DFT results

crystal; symmetry; system; functional; electron-phonon resistivity at 300 K [micro-ohm cm]; expt.
SrCuSi; P-6m2; -; DFT (r2SCAN); 18; -
SrTaIr2Al; I-4m2; on the lattice of SrHfIr2Al; DFT (PBEsol); 45; -
AuCu3; P63/mmc; -; DFT (r2SCAN); 4; AuCu3 (Pm-3m): resistivity 4.6 μΩ cm (ordered, slow cooled from 400 C, before irradiation)
NbWB2; Pmc21; -; DFT (r2SCAN); 21; -
TiTaWMo; Pmmm; -; DFT (PBEsol); 13; -
Hf2TaW2N5; P3m1; on the lattice of Ti2TaW2N5; DFT (r2SCAN); 34; -
TiNbAlC; P-3m1; -; DFT (PBEsol); 20; TiNbAlC (P63/mmc): resistivity 78 μΩ cm (300 K)
HfTi5N6; P-6m2; -; DFT (PBEsol); 18; -
Zr4GaSnN2; P-6m2; -; DFT (r2SCAN); 32; -
LaSiAl3; I4mm; -; DFT (r2SCAN); 25; -
TiAgInSn; Pmmm; -; DFT (r2SCAN); 20; -
TaNb3; Cmcm; -; DFT (r2SCAN); 24; -
Au2PdIn; I-4m2; -; DFT (r2SCAN); 10; -
RuNiSi2; Cm; -; DFT (PBEsol); 47; -
TiTaN2; Pmmn; -; DFT (r2SCAN); 31; -
Ta2Nb4C3; P3m1; -; DFT (r2SCAN); 21; -
TiNbSi4; F222; -; DFT (r2SCAN); 12; -
CoPt2Si6; P-3m1; -; DFT (PBEsol); 14; -
Pt2NiSi6; P-3m1; -; DFT (r2SCAN); 22; -
RuIr2Si2; P-3m1; -; DFT (r2SCAN); 12; -
TaW2Mo5; I4/mmm; -; DFT (r2SCAN); 5; -
YAuAl2; Cmcm; -; DFT (r2SCAN); 21; -
VMo3N4; P-6m2; -; DFT (r2SCAN); 29; -
YHfN2; R-3m; -; DFT (PBEsol); 11; -